Simulation summary

With r2SCAN+rVV10, we obtain for 39ZrO2-61TeO2 glass (mol%) (remark: a learned potential made the glass) an electronic dielectric constant of 4.35 and a static dielectric constant of 17.3. With r2SCAN+rVV10, we obtain for 71.6In2O3-11.9Al2O3-16.5SiO2 glass (mol%) (remark: a learned potential made the glass; this method failed its lab check; its conductivities tend to be low) a Allen-Feldman thermal conductivity (600 K) of 0.817 W/(m K). With r2SCAN+rVV10, we obtain for 37.3TiO2-32.1GeO2-26.9HfO2-3.6La2O3 glass (mol%) (remark: a learned potential made the glass) a harmonic heat capacity (500 K) of 0.509 J/(g K) and a harmonic heat capacity (600 K) of 0.528 J/(g K). With r2SCAN+rVV10, we obtain for Si73H27 glass (2.090 g/cc) (remark: a learned potential made the glass) a harmonic heat capacity (100 K) of 0.314 J/(g K), a harmonic heat capacity (150 K) of 0.490 J/(g K), a harmonic heat capacity (200 K) of 0.634 J/(g K), a harmonic heat capacity (250 K) of 0.742 J/(g K), a harmonic heat capacity (300 K) of 0.821 J/(g K) and a harmonic heat capacity (400 K) of 0.922 J/(g K).